DFT (r2SCAN) run on amorphous In-Ga-Zn oxide (In:Ga:Zn = 1:3:6), O atom (bonded to 1 Ga and 2 Zn; 3.07 Å from the defect) at interstitial H (charge -1; as H on metal; nearest metals Zn at 1.6 Å, Zn at 1.7 Å, Zn at 2.8 Å, Zn at 2.8 Å and Ga at 2.9 Å) (remark: such values missed their lab check; a learned potential made the glass; usually not the lowest form at this charge; includes a lasting rearrangement of the glass) finished: quadrupole coupling C_Q of ¹⁷O = 4.52 MHz, field-gradient asymmetry η = 0.65
r²SCAN+rVV10 run on wurtzite ZnO(0001) capacitor with Hf(0001) electrodes under short-circuit boundary conditions, film of 8 cation planes, hcp Hf strained in-plane to the film, one polarization domain (remark: not checked against measurements; an interface reacted; a band edge is near the Fermi level in r2SCAN+rVV10, so carriers may spill into the film) finished: out-of-plane polarization in the film's middle as a share of the bulk's = 101 %
LAK on r²SCAN+rVV10 geometries run on R3m γ-InSe with 6.25% As_Se (As concentration 1.1×10²¹ cm⁻³), bulk layered material, dopants in the neutral charge state, periodically repeated, on the site beside 3 In below the midplane of its layer (along z), pristine-host r2SCAN+rVV10 cell, 3m point symmetry, without SOC (remark: the same calculation in HSE06 missed its lab check; another form is close in energy, and other methods may prefer it; the mass is rough, as the band is strongly mixed) finished: optical effective mass of the holes = 0.713 m_e, unscreened plasma energy = 1.43 eV
PBEsol on r²SCAN geometries run on Y atom occupying an Ta site in amorphous Ta₅₀Si₂₀N₃₀, averaged over sites (remark: not checked against measurements; a learned potential made the glass; sites were chosen for an easy hop of the host's atom) finished: binding energy to a neighbouring Ta vacancy (positive if they attract) = 0.76 eV, barrier to hop into a neighbouring Ta vacancy = 0.72 eV, activation energy of the vacancy hop relative to Ta's own (barrier difference less binding) = -1.80 eV
HSE06 on r²SCAN geometries run on amorphous InGaZnO_x (In/Ga/Zn molar ratio 2/3/1), Ga atom (bonded to 4 O at 1.83 to 1.88 Å) (the higher in coupling of 2 such), pristine structure from quench run 5 (remark: such values missed their lab check; a learned potential made the glass) finished: quadrupole coupling C_Q of ⁷¹Ga = 12.1 MHz
DFT (r2SCAN) run on near-interface Si dangling bond backed by three Si, HfSiO₄ on Si(001), 0.6 Å into the Si from interface 1, the upper (001) face of Si against HfSiO4, total charge 0, reaction: Si-H → bare Si + H on a nearby anion (remark: one path at one site in one model; the end is hardly a minimum; the same calculation in HSE06 missed its lab check) finished: reverse barrier = 0.04 eV, reaction energy (final less initial state) = 1.86 eV
r²SCAN+rVV10 run on wurtzite GaN alloyed with Zn and Si at 8.33% and 8.33% of the cation sites, respectively, (0001) film, +2% biaxial strain, one Ga₄₀Zn₄Si₄N₄₈ SQS finished: mean bond length of Zn = 2.032 Å
DD-r²SCAN run on monoclinic ZrO₂ (P2₁/c), substitutional Zn on the Zr site, total magnetization (μB): 2 for q = +2, 1 for q = +1 (remark: the same atoms are lower as another defect; one charge is never the lowest (negative U); such values missed their lab check) finished: effective phonon energy (charge +2, along the +2/+1 configuration coordinate) = 28 meV, relaxation energy (charge +1, from the geometry of charge +2) = 1.43 eV, Huang Rhys factor (charge +1, from the geometry of charge +2) = 41, effective phonon energy (charge +1, along the +2/+1 configuration coordinate) = 30 meV, emission width at 0 K (electron capture at charge +2) = 0.53 eV